DFT results

| Formula | Space group | System | Theory | Cell volume per atom [Å3/atom] |
|---|---|---|---|---|
| Ge3Sn3N8 | P-6 | at 10 GPa | PBE | 13.4 |